{"formula": "PS₂", "sg": "#4", "xc": "Boltzmann equation in r2SCAN+rVV10", "proportion of κL due to wave-like phonon tunnelling at 300 K (Boltzmann equation, r2SCAN) [%]": 6.72, "lattice thermal conductivity anisotropy ratio κ_max/κ_min at 300 K (BTE, r2SCAN)": 2.31, "lattice thermal conductivity along the least conductive direction at 300 K (BTE, r2SCAN) [W m⁻¹ K⁻¹]": 0.97, "r2SCAN Boltzmann-equation mean phonon linewidth relative to frequency at 300 K [%]": 1.43, "orientation-averaged phonon thermal conductivity at 300 K from r²SCAN Boltzmann transport calculations [W m⁻¹ K⁻¹]": 1.49}
{"formula": "GdKTe₂", "sg": "#166", "xc": "r²SCAN", "phonon mean free path at 50% cumulative lattice thermal conductivity at 300 K (BTE, r2SCAN) [nm]": 18.5, "proportion of heat-carrying phonon scattering due to four-phonon interactions in an r2SCAN BTE calculation at 300 K [%]": 13.6, "r2SCAN lattice thermal conductivity for 50 nm grains normalized to the bulk value at 300 K [%]": 71}